First-principles data

the gas-phase reaction IrCp(CO)(NH3) → IrCp(CO) + NH3 was studied in a collision-limit estimate on ωB97M(2)//PBE0-D3(BJ) (remark: not checked against measurements; a ground state's spin is unsure), where its log10 of an upper bound on the high-pressure rate constant in s⁻¹ (200 °C) equals 0.1, its log10 of an upper bound on the high-pressure rate constant in s⁻¹ (300 °C) equals 3.2 and its log10 of an upper bound on the high-pressure rate constant in s⁻¹ (400 °C) equals 5.5. the gas-phase reaction Co(CO)2(NO)(SMe2) → Co(CO)(NO)(SMe2) + CO was studied in a collision-limit estimate on ωB97M(2)//PBE0-D3(BJ) (remark: not checked against measurements; the functionals disagree widely), where its log10 of an upper bound on the high-pressure rate constant in s⁻¹ (200 °C) equals -5.0, its log10 of an upper bound on the high-pressure rate constant in s⁻¹ (300 °C) equals -1.0 and its log10 of an upper bound on the high-pressure rate constant in s⁻¹ (400 °C) equals 1.8.